wurtzite GaN (space group P63mc), Li replacing Ga, charge 0, spin 1, about Cs symmetry, nucleus: Ga with 4 N at 1.89 to 1.97 Å, 3.86 Å from the atom with the most spin, mean of 2 alike
functional: DD-PBE0 on HSE06 geometries
remark: the isotropic part lacks core polarization
Fermi contact term for ⁶⁹Ga: -6.77 MHz
Ga-69 dipolar hyperfine constant A_dip (A∥ = A_iso + 2A_dip): 0.23 MHz